Simulation summary

compound	space group	functional	mixing energy relative to Tl3PO4 and Tl3AsO4 in the P63 structure [meV per atom]
Tl6AsPO8	P3, no. 143	HSE06	-0.011